DFT results

InSbTe3 (#71), at 4 GPa
functional: DFT-PBE
average volume per atom: 30 A^3/atom

VScBr6 (#162)
functional: vdW-DF-cx
average volume per atom: 29 A^3/atom

Li13Ge5 (#164)
functional: PET-OMAD-S (machine-learned potential)
bulk modulus B0: 34 GPa

HfNbO4 (R-3m)
functional: DFT-PBE
density of states within about 0.2 eV of the Fermi energy: 1.006 states/eV per atom

KAuC2N2 (R-3)
functional: MACE-MPA-0 (machine-learned potential)
ΔHf: -0.2 eV atom⁻¹

Mn12Tm2P7 (#174)
functional: DFT-PBE
ΔHf: -0.7 eV atom⁻¹

SnMg2GeO6 (#146)
functional: SevenNet-0 (machine-learned potential)
elastic tensor component C44: 60.03 GPa
Poisson's ratio (Hill): 0.293
polycrystalline longitudinal sound velocity: 6.913 km/s
transverse wave speed cT in a polycrystalline solid: 3.741 km/s
Debye temperature ΘD from the average sound velocity: 560.6 K

CoRh (#187), +1% biaxial strain in the (11-20) plane
functional: rVV10
calculated band gap Eg: 0.0 eV

TiFe2SrO6 (#155)
functional: DFT-PBEsol
density of states within about 0.2 eV of the Fermi energy: 0.438 states/eV per atom
spin polarization around the Fermi energy: -71.47 %
maximum spin magnetic moment on a single atom: 2.589 Bohr magnetons

ordered Cs0.5K0.5Br (#164), +0.75% biaxial strain in the (0001) plane
functional: DFT-PBEsol
remark: without LO-TO splitting
maximum zone-center phonon frequency (no LO-TO splitting): 122 cm^-1

Bi3Sb (#160), +1.5% biaxial strain in the (0001) plane, other dimensions held
functional: PET-OMAD-S (machine-learned potential)
remark: without LO-TO splitting
maximum zone-center phonon frequency (no LO-TO splitting): 123 cm^-1

potassium hexafluoronickelate (#225)
functional: DFT-PBE
static k value: 6

MnNbN (#109)
functional: WC
density of states within about 0.2 eV of the Fermi energy: 0.576 states/eV per atom
maximum spin magnetic moment on a single atom: 2.211 Bohr magnetons

RbBSe3 (P21/c), +0.8% biaxial strain in the (100) plane
functional: PBE0@PBE
calculated band gap Eg: 3.3 eV

Cu2Ag2PF (#99)
functional: DFT-r2SCAN
average volume per atom: 16 A^3/atom

MgSn3O4 (#38)
functional: PBE+D3(BJ)
hole effective mass mh* harmonically averaged over directions: 0.883 mₑ